Simulation summary

r2SCAN run on BeHgSe2 (Pna2_1) finished: elastic constant (C11) = 97.4 GPa, elastic constant (C12) = 46.8 GPa, elastic constant (C13) = 34.3 GPa, elastic constant (C22) = 106 GPa, elastic constant (C23) = 39.0 GPa, elastic constant (C33) = 126 GPa
r2SCAN run on Na5Cu3(PO4)4 (P-1) finished: net magnetic moment = 0.07 μB/atom
r2SCAN run on MgIn2(BO3)2 (P-1) finished: mean Bader charge (Mg) = 1.79 e, mean Bader charge (In) = 1.38 e, mean Bader charge (B) = 2.40 e, mean Bader charge (O) = -1.56 e
r2SCAN run on PtCa3Sr (Cmmm) finished: nearest neighbours (Ca–Pt) = 2.94 Å, nearest neighbours (Sr–Ca) = 3.82 Å